At the r²SCAN level, InYBa2Te5(010) surface (space group Cmc2_1, No. 36) shows an ionization energy of 5.1 eV.
At the r2SCAN0 level, Al9Si2O16(BO3) (space group Pmn21) shows a net magnetic moment of 0.0 μB/atom.
At the r2SCAN+D4 level, Li2SiSe3(100) surface (space group Cmc2_1, No. 36) shows an ionization energy of 5.9 eV.
According to Boltzmann equation in the hybrid HSE06, Bi2SiO5 (space group Cmc2_1, No. 36) (temperature: 300) has a mean lattice thermal conductivity at 300 K by the Boltzmann equation in HSE06 of 1.88 W/(m K), a lattice thermal conductivity in its worst direction at 300 K by the Boltzmann equation in HSE06 of 1.03 W/(m K), a ratio of the best direction's lattice thermal conductivity to the worst's at 300 K by the Boltzmann equation in HSE06 of 3.00, a mean width of the phonons, as a share of their frequency, at 300 K by the Boltzmann equation in HSE06 of 4.49 % and a share of the lattice thermal conductivity that is tunnelling between modes at 300 K by the Boltzmann equation in HSE06 of 24.88 %.
At the r2SCAN+rVV10 level, AlNaK2As2 (space group Ibam, No. 72) shows a volume of 27 Å³/atom.
At the r²SCAN level, Hf3C2N (space group Immm) shows a phonon-limited resistivity at 300 K of 11 μΩ cm.
At the r2SCAN+rVV10 level, HgKAs (space group P6_3/mmc, No. 194) shows a bulk modulus of 32 GPa.
According to HSE06, PtCa2O4 (space group Pbam, No. 55) has a calculated least direct gap of 3.24 eV, a calculated band gap with spin-orbit coupling of 2.92 eV, a density of 6.44 g/cm³ and an energy above competing phases of 13 meV/atom.
At the HSEsol level, Bi2Ge3O9 (space group P6_3/m, No. 176) shows a calculated least direct gap of 4.56 eV, a calculated band gap with spin-orbit coupling of 4.41 eV, a density of 6.29 g/cm³ and an energy above competing phases of 29 meV/atom.
At the r²SCAN level, FeNi2B (space group Pnma) shows a mean ε2 of the transitions between bands from 800 to 2500 nm of 54.9, a mean absorption of a small sphere in water from 700 to 1350 nm of 4.3 μm² per μm³ and a mean absorption of a small sphere in water from 400 to 700 nm of 15.6 μm² per μm³.
According to G0W0 from r2SCAN, Nb3Ge2 (space group P4/mbm, No. 127) has a lifetime of electrons at 2 eV by G0W0 of 6.7 fs, an inelastic mean free path of electrons at 2 eV by G0W0 of 1.9 nm, an inelastic mean free path of electrons at 5 eV by G0W0 of 0.6 nm, a lifetime of holes at 2 eV by G0W0 of 8.5 fs and an inelastic mean free path of holes at 2 eV by G0W0 of 1.97 nm.
According to HSEsol, stannite-type ZnCu2SiTe4 has a calculated least direct gap of 1.18 eV, a density of 5.85 g/cm³ and an energy above competing phases of -8 meV/atom. Measurements on it find a band gap of 1.47 eV (stannite, 300 K, direct) and a density of 5.77 g/cm³ (stannite, 300 K, X-ray).
According to r²SCAN, scheelite-type ScLiF4 has a formation energy of -3.9 eV/atom.
At the r²SCAN level, Zn3Ni2Ti3 (space group R-3m, No. 166) shows a bulk modulus of 143 GPa.
At the G0W0 from r2SCAN level, Bi2Au2Ca3 (space group Immm, No. 71) (start: r²SCAN) shows a lifetime of electrons at 2 eV by G0W0 of 6.2 fs, an inelastic mean free path of electrons at 2 eV by G0W0 of 2.5 nm, a lifetime of holes at 2 eV by G0W0 of 2.8 fs, an inelastic mean free path of holes at 2 eV by G0W0 of 1.07 nm and an inelastic mean free path of electrons at 5 eV by G0W0 of 0.6 nm.
According to r²SCAN, NiY4S3 (space group P2/c, No. 13) has a bulk modulus of 81 GPa.
At the r²SCAN level, RuMg2Er2 (space group I4/mmm, No. 139) shows a volume of 23 Å³/atom.
At the r2SCAN+rVV10 level, stannite GaZn2CuS4 shows a largest acousto-optic figure of merit for longitudinal sound of 5.63 10⁻¹⁵ s³/kg, a largest Brillouin figure n⁷p²/ρv of 131 10⁻⁹ m² s/kg, a change of the mean refractive index with pressure of -1.36 10⁻³ per GPa and a largest stress-optic coefficient of 23.7 per TPa.
According to HSE06, Cu2ZnInGaSe5 (space group C2221) has a formation energy of -0.7 eV/atom.
According to r²SCAN, ordered Zr0.75Ti0.25N (space group Pm-3m, No. 221) has a density of 6.80 g/cm³, an energy above competing phases of 62 meV/atom, a cohesive energy of 6.99 eV/atom and a states at Fermi level of 0.39 per eV per atom.
According to an independent-particle absorption spectrum (r2SCAN+rVV10, shifted to HSE06's gap), InSiS3 (space group P1) has a calculated height of the onset of absorption above the band gap of 0.07 eV, a birefringence at 589 nm of 0.073 and a refractive index at 589 nm of 2.54.
At the GLLB-SC level, CdKAs (space group P4/nmm, No. 129) shows a calculated excess of the least direct gap over the band gap in GLLB-SC of 0.00 eV.
According to r²SCAN, Nb3P (space group Pm-3n, No. 223) has a shear modulus of 98 GPa and a Young's modulus of 251 GPa.
According to r²SCAN, TiMoAs2 (space group Pmc21) has a resistivity at 300 K of a square wire 8 nm wide in r2SCAN, with any correction for spin-orbit coupling of 80.7 μΩ cm, a Drude lifetime of the electrons at 300 K in r2SCAN, with any correction for spin-orbit coupling of 15.4 fs, a phonon-limited resistivity at 77 K by Ziman's formula in r2SCAN, with any correction for spin-orbit coupling of 11.25 μΩ cm, a plasma energy in r2SCAN of 1.96 eV, a rise of the phonon-limited resistivity with temperature at 300 K in r2SCAN, with any correction for spin-orbit coupling of 0.374 % per K and a ratio of the highest to the lowest resistivity by direction in r2SCAN, with any correction for spin-orbit coupling of 2.39.